Computed values

With DFT-r2SCAN, we obtain for BaMgBiF in P4/nmm a formation energy of -2.1 eV atom⁻¹. Calculations on ZrRu2Zn in #123 with DFT-r2SCAN (remark: without LO-TO splitting) yield a highest optical phonon frequency at Γ of 235 cm-1. Calculations on Pb2FeWO6 in #225 with DFT-PBEsol (remark: without LO-TO splitting) yield a highest optical phonon frequency at Γ of 775 cm-1. With r²SCAN+SOC, we obtain for HfTaN in #31 an atomic volume of 14 Å3/atom. With LAK, we obtain for GaAl2P2N in #44 a formation energy of -0.6 eV atom⁻¹. With DFT-HSE06, we obtain for Mg3HgZn2S2Se4 in #1 a CBM effective mass of 0.18 m_e. Calculations on GaAl2Sb3 in Imm2 with TM yield an atomic volume of 29 Å3/atom. Calculations on K2YO6I in #225 (biaxially strained by +2% in the (001) plane) with DFT-r2SCAN yield a strain energy per atom of 9.916 meV atom⁻¹ and an avg. in-plane stress (+ = tension) of 5.404 GPa. With HSE03, we obtain for MgYAlPb2 in #156 an elastic constant C33 of 89.21 GPa, an elastic constant C44 of 29.82 GPa, a ν_VRH of 0.273, a polycrystalline longitudinal elastic wave velocity v_l of 3.607 km s⁻¹, a v_t (polycrystal) of 2.015 km s⁻¹ and a Debye temperature from elastic constants of 221.9 K. Calculations on In3P2Bi in #119 with DFT-r2SCAN yield a mean κ_lat (T = 300 K) of 6.414 W/(m·K), a κ_L perpendicular to c at room temperature of 7.526 W/(m·K) and an orientation-averaged phonon thermal conductivity at room temperature for isotopically pure material of 6.423 W/(m·K). Calculations on rock-salt InN in Fm-3m with DFT-HSE06 yield a calculated energy band gap of 1.1 eV. When InN (phase not stated) is measured, the band gap is 0.7 eV (298 K, low doping, approximate). With SevenNet-0 (machine-learned potential), we obtain for Zr2TaB6 in #191 a formation energy of -0.9 eV atom⁻¹. With PET-OMat-S (machine-learned potential), we obtain for Ti3Cu2Zn in #123 a lowest zone-centre optic mode frequency (negative when imaginary) of 100.9 cm-1. With PET-OMat-S (machine-learned potential), we obtain for SnGeSi4 in #119 (biaxially strained by -2.25% in the (001) plane) an atomic volume of 23 Å3/atom. Calculations on Sr2CdBi2 in #36 (with the lattice vectors of Sr2CdSb2) with DFT-HSE06 yield a calculated energy band gap of 0.6 eV. With DFT-r2SCAN, we obtain for CsAlH4 in #216 (remark: doubtful) a hole effective mass (harmonic mean over directions) of 1.700 m_e. Calculations on ZnGeSb in #164 with DFT-PBEsol yield an out-of-plane (c-axis) ρλ product of 66.94 10⁻¹⁶ Ω m². With r²SCAN+D3(BJ), we obtain for ZrSn2S5Se in #156 (biaxially strained by +0.8% in the (0001) plane) a unit-cell parameter a of 3.720 angstrom, a c lattice constant of 17.78 angstrom, a crystal density of 4.425 g/cm3, an avg. NN distance r_NN of 2.593 angstrom, a minimum first-shell distance around Se of 2.678 angstrom and a maximum first-shell bond length around selenium of 2.678 angstrom. Calculations on ordered AlP0.2As0.8 in #119 with mTASK yield a calculated minimum vertical band gap of 2.830 eV. Calculations on Au3In in #59 with PET-OMAD-S (machine-learned potential) (remark: without LO-TO splitting) yield a highest optical phonon frequency at Γ of 160 cm-1. Calculations on Ge3Si in C2/m with r²SCAN+D3(BJ) (remark: doubtful: it includes the strain energy of another functional's geometry) yield a formation energy of 0.0 eV atom⁻¹. With PET-MAD-S 1.6 (machine-learned potential), we obtain for B4N3P in #8 a Debye temperature from elastic constants of 1468 K. Calculations on Ga4BSb5 in R3m (on the lattice of Al4BSb5) with SevenNet-0 (machine-learned potential) (remark: without LO-TO splitting) yield a highest optical phonon frequency at Γ of 450 cm-1. Calculations on Sn3AsO4F3 in #146 with DFT-r2SCAN yield an atomic volume of 18 Å3/atom.